Calculated properties

## a shorted capacitor of polar (Pca21) Hf0.5Zr0.5O2 (111) between Pt(111) electrodes, 6 cation planes thick, ordered alloy, fcc Pt strained to fit the film, abrupt single-domain model, polarization counted from cubic fluorite, with 1/2 O removed for each outermost cation at its top interface, polarized toward the top interface
PBEsol with a finer k-mesh on r2SCAN+rVV10 geometries results
remark: not checked against measurements; an electrode reconstructed; an electrode reconstructed in the reference capacitor; includes any change in the interface's reconstruction
uncorrected oxygen removal energy at the stoichiometric interface with respect to O2 at 0 K: 2.36 eV per O removed

## ferroelectric Pca2_1 Hf0.5Zr0.5O2(001) film sandwiched between O-terminated RuO2(100) electrodes under short-circuit conditions, 8 cation planes thick, ordered alloy, rutile RuO2 strained to fit the film, abrupt single-domain model, polarization counted from cubic fluorite, with 1 O removed for each outermost cation at its top interface, polarized toward the top interface
PBEsol with a finer k-mesh on r2SCAN+rVV10 geometries results
remark: not checked against measurements; an electrode reconstructed; an energy is sensitive to spin; the reference film became distorted at an interface; includes any change in the interface's reconstruction
uncorrected oxygen removal energy at the stoichiometric interface with respect to O2 at 0 K: 2.95 eV per O removed